Computed values

With AM05, we obtain for Cs2Se (Fm-3m) a volume of 49.9 Å³ per atom.

Calculations on orthorhombic Ga3Co3Mn3Nb2Ta (Imm2) with LDA (remark: doubtful: it includes the strain energy of another functional's geometry) yield a formation energy of -0.30 eV per atom.